Simulation summary

Ba2Ge2Ni (space group No. 2) was studied in r²SCAN, where its magnetic moment equals 0.0 μB per atom.
Within r²SCAN, Al4B32BaGe2TiW29 (space group No. 8) is found to have a magnetic moment of 0.0 μB per atom.
Within r²SCAN, GeHoIr (space group No. 62) (remark: 4f moments left out) is found to have a magnetic moment of 0.0 μB per atom.
Ta2Co3Be (space group P63/mmc) was studied in r²SCAN, where its magnetic moment equals 0.0 μB per atom.